First-principles data

gaseous LuMe2⁺, singlet, cation of: dimethyllutetium; ωB97X-D3(BJ); Lu–C distance (center to ligand): 2.201 Å; θ(C–Lu–C): 102 °
asymmetric 46.8° grain boundary (1 -12 8)/(14 -3 2) (Σ19) in L12 Al3Sc; r²SCAN; Vxs/A: 0.33 Å; minimum Al–Al separation: 2.53 Å; minimum Al–Sc separation: 2.64 Å; minimum Sc–Sc separation: 3.11 Å